{"compound": "2H-tungsten diselenide", "space_group": "P63/mmc", "system": "interstitial nitrogen (N_i)", "method": "HSE06", "N–Se nearest-neighbour bond length for charge +1 [Å]": 1.84, "N–Se nearest-neighbour bond length for charge -1 [Å]": 1.87}